{"compound": "ZrHf2TiN4", "space_group": "Cm, #8", "method": "DFT (PBEsol)", "average nearest-neighbor distance around Ti (CN = 6) [angstrom]": 2.193, "average nearest-neighbor distance around Hf (CN = 6) [angstrom]": 2.220}
{"compound": "In4Al2P3Sb3", "space_group": "Cm, #8", "method": "PET-MAD-S 1.6 (machine-learned potential)", "ΔEf [eV per atom]": -0.28}